Calculated properties

a-SiO2 (4.1 OH/nm²), reaction O-H* + GeCl4 → O-GeCl3* + HCl, 1.45 nm² surface unit cell
functional: r²SCAN+rVV10
remark: one patch of a glass that a learned potential made; the slab has a lower form
Bader charge of the reacting Ge atom at the transition state: 2.06 e
Bader charge of the reacting Cl atom at the transition state: -0.68 e